Simulation summary

the aqueous oxidation of the Ge-Si bond of GeH2-Si on an edge of a ten-atom cage cut from silicon and capped with H, as on a (100) face, with Si elsewhere (a cluster model of SiGe) by H2O2, 3 further explicit waters, etchant at 1 mol/L, multistep oxidation by LC-ωPBE-D3(BJ)/SMD//B3LYP-D4 (remark: this method missed its lab check; the change with temperature is unreliable; ωB97M-V's barriers for Ge and SiGe are far above those from measured etch rates) → log10 of the Eyring rate constant per bond (s⁻¹) at 80 °C and 1 M etchant -12.0
the aqueous cleavage of the Si-Si bond of SiH(SiH3)F-SiH3 (a cluster model of silicon) by water (helped by NH3), 3 further explicit waters, etchant at 1 mol/L, associative path by r2SCAN-D4/SMD//B3LYP-D4 (remark: this method missed its lab check; the change with temperature is unreliable) → log10 of the Eyring rate constant per bond (s⁻¹) at 80 °C and 1 M etchant 4.4
the aqueous cleavage of the Si-C bond of Si(CH3)(OH)2-CH3 (a cluster model of a low-k organosilicate) by acid hydrolysis with H3O⁺, 3 further explicit waters, etchant at 1 mol/L, dissociative path by r2SCAN-D4/SMD//B3LYP-D4 (remark: this method missed its lab check; the change with temperature is unreliable; probably too high, as the hydronium must stay beside the bond) → log10 of the Eyring rate constant per bond (s⁻¹) at 80 °C and 1 M etchant -10.2, log10 of the Eyring rate constant per bond (s⁻¹) at 160 °C and 1 M etchant -7.7
splitting of the silicon model compound SiF3-SiH2SiH3 at the Si-Si bond by the OH⁻ anion in water, 3 further explicit waters, etchant at 1 mol/L, associative path by PBE0-D3(BJ)/SMD//B3LYP-D4 (remark: this method missed its lab check; the change with temperature is unreliable) → log10 of the Eyring rate constant per bond (s⁻¹) at 80 °C and 1 M etchant 3.6
oxidation of the Ga–P bond in the GaP cluster model Ga(OH)2(H2O)-PH2 by H2O2 in aqueous solution, 3 further explicit waters, etchant at 1 mol/L, multistep oxidation by r2SCAN-D4/SMD//B3LYP-D4 (remark: this method missed its lab check; the metal has fewer neighbors than in many solids, so may react far more easily than its film; the metal may hold too few waters; ωB97M-V's barriers on metals are below measured ones) → log10 of the Eyring rate constant per bond (s⁻¹) at 25 °C and 1 M etchant 1.7
HF2⁻-mediated Si–O bond scission in the SiO2 model cluster Si(OSiH3)(OH)2-OSiH3 in water, 2 further explicit waters, etchant at 1 mol/L, associative path by PBE0-D3(BJ)/SMD//B3LYP-D4 (remark: this method missed its lab check; the change with temperature is unreliable) → log10 of the Eyring rate constant per bond (s⁻¹) at 80 °C and 1 M etchant 3.7
hydrolytic Si–C scission aided by NH3(aq) in the Si(OH)2F-CH3 cluster representing a low-k SiCOH dielectric, 3 further explicit waters, etchant at 1 mol/L, associative path by ωB97M-V/C-PCM//B3LYP-D4 (remark: this method missed its lab check; the change with temperature is unreliable) → log10 of the Eyring rate constant per bond (s⁻¹) at 80 °C and 1 M etchant -11.7
silicon-germanium bond oxidation by an aqueous etchant of H2O2 plus HF in the SiH(GeH3)(OH)-GeH3 cluster used to model SiGe, 3 further explicit waters, etchant at 1 mol/L, its parts already together, multistep oxidation by r2SCAN-D4/SMD//B3LYP-D4 (remark: this method missed its lab check; the change with temperature is unreliable; ωB97M-V's barriers for Ge and SiGe are far above those from measured etch rates) → common logarithm of the transition-state theory (TST) rate per bond per second with 1 molar pre-associated etchant at 80 °C 2.7
the aqueous oxidation of the Si-Si bond of SiH2(SiH3)-SiH3 (a cluster model of silicon) by HO2⁻, 1 further explicit water, etchant at 1 mol/L, multistep oxidation by ωB97M-V/C-PCM//B3LYP-D4 (remark: this method missed its lab check; the change with temperature is unreliable; with so few waters the barrier may be far off) → log10 of the Eyring rate constant per bond (s⁻¹) at 80 °C and 1 M etchant 8.8
splitting of the silicon–bromine bond of Si(SiH3)3–Br (a cluster mimicking silicon etched with a halogen) by OH⁻ in water, 3 further explicit waters, etchant at 1 mol/L, direct path with no adduct by DLPNO-CCSD(T)/CBS//B3LYP-D4 plus ωB97M-V/SMD solvation (remark: this method missed its lab check; the change with temperature is unreliable; rough, as its top isn't a saddle) → log10 of the Eyring rate constant per bond (s⁻¹) at 80 °C and 1 M etchant 6.2
aqueous-phase Si–H bond breaking induced by F⁻ in the SiH(SiH3)2–H cluster representing Si, no further explicit waters, etchant at 1 mol/L, associative path by PBE0-D3(BJ)/SMD//B3LYP-D4 (remark: this method missed its lab check; the change with temperature is unreliable; rough, as its top isn't a saddle; with so few waters the barrier may be far off) → log10 of the Eyring rate constant per bond (s⁻¹) at 80 °C and 1 M etchant -1.3
the aqueous cleavage of the Si-O bond of Si(OH)3-OC(O)CH3 (a cluster model of deposited SiO2) by water (helped by H3PO4), 3 further explicit waters, etchant at 1 mol/L, associative path by r2SCAN-D4/SMD//B3LYP-D4 (remark: this method missed its lab check; the change with temperature is unreliable) → log10 of the Eyring rate constant per bond (s⁻¹) at 80 °C and 1 M etchant 5.7, log10 of the Eyring rate constant per bond (s⁻¹) at 160 °C and 1 M etchant 4.9